Calculated properties

* HfAuGa (space group P-6m2), (10-10) face, top layer Ga, then Hf: r²SCAN work function Φ 4.83 eV
* TaMoS4 (space group Pm): HSE06 calculated monolayer energy gap 0.69 eV
* ThNF (space group R-3m), Th self-interstitial: r2SCAN with HSE06 band edges (remark: further charges may be stable) full width at half maximum of the emission band at 300 K for electron capture at charge +3 0.42 eV
* CaSeO4 (space group I41/a), S replacing O: r2SCAN with HSE06 band edges number of unpaired electrons per defect of charge +4 0.00, number of unpaired electrons per defect of charge +3 1, number of unpaired electrons per defect of charge +2 0.00, number of unpaired electrons per defect of charge +1 1, number of unpaired electrons per defect of charge 0 0.00
* ilmenite CdSnO3 (space group R-3), (0001) face, top layer Cd, then 3 O: r²SCAN E_surf 0.70 J/m²
* Ba2Cu(BO3)2 (space group C2/m), (001) face, top layer Ba, then 2 O, from the bulk band edges: HSE06 valence band maximum below the vacuum level 4.78 eV
* La2MgPt2Zn3 (space group Cm), (010) face, top layer La2MgPt2Zn3, then La2MgPt2Zn3: r²SCAN E_surf 1.18 J/m²
* Na5VO5 (space group Pbcm), (010) face, top layer O, then O and 3 Na, from the bulk band edges: HSE06 EA 1.60 eV
* Pr4Bi3 (space group I-43d), (110) surface, ending in Bi over Pr: r2SCAN+rVV10 work function Φ 3.72 eV
* NiPS3 (space group R-3), neutral P vacancy defect, P-rich regime: r2SCAN+rVV10 defect formation energy (no ionic relaxation) 5.74 eV, ΔM_tot 1 μ_B
* Ag2MgSnS4 (space group I-4), Mn on Sn's site: DD-RSH-CAM trap level E_t − E_v (-/0) 0.70 eV, trap depth E_c − E_t (-/0) 1.84 eV, trap level E_t − E_v (2-/-) 1.33 eV, trap depth E_c − E_t (2-/-) 1.21 eV
* Tb3CuSiSe7 (space group P63), Co replacing Cu: DD-RSH-CAM (remark: 4f levels left out) trap level E_t − E_v (0/+) 2.26 eV, trap depth E_c − E_t (0/+) 0.29 eV
* AlV3O9 (space group C2/c): r²SCAN enthalpy of formation -2.65 eV/atom
* KTl2PaBr8 (space group P2/m): r2SCAN+rVV10 calculated smallest direct gap including spin–orbit coupling (SOC) 0.97 eV
* CdZn4O5 (space group I-4m2), F on O's site, site 4f at 0 0.5 0.06: r2SCAN with HSE06 band edges trap level E_t − E_v (0/+) 1.86 eV, trap depth E_c − E_t (0/+) 0.02 eV
* L12 ScPt3 (space group Pm-3m), (110) face, top layer half a layer of Pt, then ScPt: r²SCAN E_surf 2.15 J/m²